{"formula": "amorphous Al2O3 with 7.2 OH per nm²", "case": "reaction O-H* + RuCpEt(CO)2 → O-RuEt(CO)2* + CpH (RuCpEt(CO)2 = dicarbonyl(cyclopentadienyl)(ethyl)ruthenium), 1.11 nm² cell, gas at 10 Pa", "xc": "transition-state theory on rev-vdW-DF2//r²SCAN+rVV10", "remark": "this method missed its lab check on sticking probabilities; a higher saddle may lie on the way; includes a surface proton's move; one patch of a glass that a learned potential made; the slab has a lower form", "Arrhenius Ea of the reaction from the adsorbed state at 250 °C [eV]": 1.19, "log10 of the forward rate constant from the adsorbed state (s⁻¹) at 250 °C": 1.2}
{"formula": "AlHCl2 adsorbed on Ni(111)", "xc": "optB88-vdW//rev-vdW-DF2", "remark": "the same calculation in rev-vdW-DF2 missed its lab check on binding energies; some starts fell apart, so it may be short-lived", "ΔG of adsorption at 200 °C and a pressure of 10 Pa, harmonic adsorbate model [eV]": -0.49, "ΔG of adsorption at 300 °C and a pressure of 10 Pa, harmonic adsorbate model [eV]": -0.24, "ΔG of adsorption at 400 °C and a pressure of 10 Pa, harmonic adsorbate model [eV]": 0.00}
{"formula": "hydroxylated α-cristobalite SiO2(101) (single silanols, 4.9 OH/nm²)", "case": "reaction O-H* + GeCl4 → O-GeCl3* + HCl (first ligand exchange), 1.63 nm² supercell", "xc": "transition-state theory on rev-vdW-DF2//r²SCAN+rVV10", "remark": "r2SCAN+rVV10 missed its lab check on barriers; a higher saddle may lie on the way", "log10 k for the surface reaction of the adsorbed reactant (k in s⁻¹, 300 °C)": 4.8, "log10 k for the surface reaction of the adsorbed reactant (k in s⁻¹, 400 °C)": 5.8}
{"formula": "orthorhombic LuSi", "sg": "Cmcm", "case": "(011) surface orientation, [100] transport direction, no grain boundaries, purely diffuse surface scattering", "xc": "r²SCAN + a Boltzmann size-effect model", "remark": "not checked against measurements; its bulk resistivity comes from a calculation that missed its lab check", "film resistivity ρ at t = 5 nm, T = 295 K [μΩ·cm]": 123, "film resistivity ρ at t = 10 nm, T = 295 K [μΩ·cm]": 87.4, "film resistivity ρ at t = 20 nm, T = 295 K [μΩ·cm]": 69.0}